tetragonal V₄WIr₅ in P4/mmm, no. 123 was studied in r2SCAN, where its electronic density of states near the Fermi level (within about 0.2 eV) equals 0.919 states/eV per atom. Within PBEsol, a (001) slab of orthorhombic TiNb₅Mo₆ in Immm, no. 71 (20.3 Å film) is found to have an electronic density of states near the Fermi level (within about 0.2 eV) of 0.840 states/eV per atom. Within MVS, a (001) slab of tetragonal HfGaAl in P4/nmm, no. 129 (7.0 Å film) is found to have an electronic density of states near the Fermi level (within about 0.2 eV) of 0.708 states/eV per atom. Within vdW-DF-cx, a (100) slab of monoclinic MoRu in C2, no. 5 (10.5 Å film) is found to have an electronic density of states near the Fermi level (within about 0.2 eV) of 1.056 states/eV per atom. A (11-20) slab of hexagonal PtPd₅ in P-6m2, no. 187 (8.2 Å film) was studied in PBEsol, where its electronic density of states near the Fermi level (within about 0.2 eV) equals 2.297 states/eV per atom. Within r2SCAN, trigonal Y₂CuAl₃ in P3m1, no. 156 is found to have an electronic density of states near the Fermi level (within about 0.2 eV) of 0.386 states/eV per atom. A (11-20) slab of rhombohedral Fe₂CoNi in R3m, no. 160 (6.2 Å film) was studied in LDA (remark: doubtful: the cells may differ in a second way, such as a distortion that only some of them made, so their differences needn't come from the stated change), where its electronic density of states near the Fermi level (within about 0.2 eV) equals 1.172 states/eV per atom and its spin polarisation near the Fermi level equals -64.78 %. A (11-20) slab of hexagonal LaAgPb in P6₃mc, no. 186 (9.7 Å film) was studied in LDA, where its electronic density of states near the Fermi level (within about 0.2 eV) equals 0.357 states/eV per atom. tetragonal SnTe₃ in P4/mmm, no. 123 was studied in r2SCAN, where its electronic density of states near the Fermi level (within about 0.2 eV) equals 0.466 states/eV per atom. A (101) slab of tetragonal CoIn₂ in I4/mcm, no. 140 (6.3 Å film) was studied in r2SCAN, where its electronic density of states near the Fermi level (within about 0.2 eV) equals 0.391 states/eV per atom and its spin polarisation near the Fermi level equals 7.31 %. Within LDA, the (110) surface of IrPtNi3Al5 in P4mm (8.2 Å film) is found to have an electronic density of states near the Fermi level (within about 0.2 eV) of 0.442 states/eV per atom. Within HSE06, a (100) slab of tetragonal Ti₄TaN₄ in I4/m, no. 87 (13.3 Å film) is found to have an electronic density of states near the Fermi level (within about 0.2 eV) of 0.314 states/eV per atom. A film, in (100) orientation, of Ag₂Sn (about 7 Å thick) was studied in r2SCAN, where its electronic density of states near the Fermi level (within about 0.2 eV) equals 0.373 states/eV per atom. Within rev-vdW-DF2, a (100) slab of tetragonal CsCuF₃ in I4/mcm, no. 140 (9.7 Å film) (remark: doubtful) is found to have an electronic density of states near the Fermi level (within about 0.2 eV) of 0.225 states/eV per atom. Within r2SCAN, a (11-20) slab of hexagonal Sc₄GaGeC₂ in P-6m2, no. 187 (6.5 Å film) (remark: doubtful) is found to have an electronic density of states near the Fermi level (within about 0.2 eV) of 0.372 states/eV per atom. A (100) slab of orthorhombic LiO₃ in Imm2, no. 44 (6.8 Å film) was studied in MS1, where its electronic density of states near the Fermi level (within about 0.2 eV) equals 0.413 states/eV per atom.